First-principles data

| compound | symmetry | case | functional | remark | result | measured |
|---|---|---|---|---|---|---|
| SrCa₂Zn₂ (100) surface | Cmmm | 6.6 Å film | GGA-PBEsol | doubtful | density of states within about 0.2 eV of the Fermi level 0.904 states/eV per atom | - |
| MgBe₂Te₃ (010) surface | Cc | 18.9 Å film | r2SCAN+D3(BJ) | - | ionization energy 5.51 eV | - |
| Ti₅Cu₃Al₂ | P3m1 | neutral vacant copper site (Va_Cu) (site 3 of 3), 40-atom cell | r2SCAN+D3(BJ) | - | density of states within about 0.4 eV of the Fermi level 0.786 states/eV per atom | - |
| RbCaF3 | P4/mbm | - | GGA-PBEsol | - | shear modulus (Hill average) 26.88 GPa; Young's modulus (Hill average) 68.47 GPa; elastic constant C11 75.36 GPa; elastic constant C12 36.58 GPa; elastic constant C13 30.02 GPa | RbCaF3 (perovskite, Pm-3m): shear modulus = 27.28 GPa (298 K, Hill average of measured single-crystal constants, ultrasonic pulse) |